Computed values

a-Si3N4 carrying 4.3 F and 4.3 NH per square nanometre, C atom (bonded to 3 H and Ga; one of 3 alike) of intact adsorbed GaMe3, coverage 0.86 per nm² by r²SCAN+rVV10 (remark: one small patch, and a learned potential made the glass; the surface is metastable, as it has a lower form) → smallest bonded C–H distance 1.09 Å, length of the longest carbon–hydrogen bond 1.10 Å, bond distance R(C–Ga) 1.98 Å, vertical position with respect to the top non-H surface atom prior to adsorption 1.6 Å
hydroxyl-covered m-HfO2(-111) with terminal OH at 2.3/nm², bridging OH at 2.3/nm² and H2O at 2.3/nm², C atom (in C6H18N3Sn; bonded to 3 H and N; one of 6 alike) of the adsorbed product of the step O-H* + Sn(NMe2)4 → O-Sn(NMe2)3* + HNMe2, coverage 0.76 per nm² by r²SCAN+rVV10 (remark: the product may have lower forms) → smallest bonded C–H distance 1.09 Å, length of the longest carbon–hydrogen bond 1.10 Å, bond distance R(C–N) 1.44 Å, vertical position with respect to the top non-H surface atom prior to adsorption 0.9 Å
(0001) surface of ruthenium with every fcc hollow occupied by one hydrogen atom, C atom (bonded to 3 H and Al) of intact adsorbed AlMeCl2, coverage 0.99 per nm² by r²SCAN+rVV10 → smallest bonded C–H distance 1.09 Å, length of the longest carbon–hydrogen bond 1.10 Å, bond distance R(C–Al) 1.94 Å, vertical position with respect to the top non-H surface atom prior to adsorption 3.6 Å
bare 4H-SiC(11-20), C atom (in CH3; bonded to 3 H, and to C of the surface) of reacted InMe3 (split into CH3In (on C and Si), CH3 (on Si) and CH3 (on C)), coverage 0.93 per nm² by r²SCAN+rVV10 (remark: other products may be lower) → smallest bonded C–H distance 1.09 Å, length of the longest carbon–hydrogen bond 1.10 Å, C–C bond distance to the substrate surface 1.54 Å, vertical position with respect to the top non-H surface atom prior to adsorption 1.3 Å
α-cristobalite SiO2(101) surface with 4.9 single silanol groups per nm², C atom (in C8H24N4O3Ta; bonded to 3 H and N; one of 7 alike) of the adsorbed product of the step O-Ta(NMe2)4* + O3 → O-Ta(NMe2)3(NMeCH2-OOOH)* (earlier: Ta(NMe2)5 binds at O-H and loses NMe2 as HNMe2), coverage 0.61 per nm² by r²SCAN+rVV10 (remark: the product may have lower forms) → smallest bonded C–H distance 1.09 Å, length of the longest carbon–hydrogen bond 1.10 Å, bond distance R(C–N) 1.46 Å, vertical position with respect to the top non-H surface atom prior to adsorption 3.4 Å
Si-terminated bare CoSi2(111) surface (outermost trilayer Si-Co-Si), C atom (bonded to 3 H and N; C-N 1.44 Å) of intact adsorbed Al(NMe2)3, coverage 0.91 per nm² by r²SCAN+rVV10 → smallest bonded C–H distance 1.09 Å, length of the longest carbon–hydrogen bond 1.10 Å, vertical position with respect to the top non-H surface atom prior to adsorption 3.4 Å
bare Ge(100) in the p(2×2) buckled-dimer reconstruction, C atom (in CH3O; bonded to 3 H and O) of the adsorbed product of the step MeOH → OMe* + H* (MeOH dissociates at a bond to H), coverage 0.78 per nm² by r²SCAN+rVV10 (remark: the product may have lower forms) → smallest bonded C–H distance 1.09 Å, length of the longest carbon–hydrogen bond 1.10 Å, bond distance R(C–O) 1.42 Å, vertical position with respect to the top non-H surface atom prior to adsorption 1.4 Å
TiN(111) with a complete NH monolayer at the would-be N positions, C atom (in C4H12NSi; bonded to 2 H, N and C; one of 2 alike) of the adsorbed product of the step N-H* + SiH2(NEt2)2 → N-SiH2(NEt2)* + HNEt2, coverage 1.08 per nm² by r²SCAN+rVV10 (remark: an idealized termination; the product may have lower forms) → smallest bonded C–H distance 1.09 Å, length of the longest carbon–hydrogen bond 1.10 Å, bond distance R(C–N) 1.46 Å, r(C-C) 1.53 Å, vertical position with respect to the top non-H surface atom prior to adsorption 3.3 Å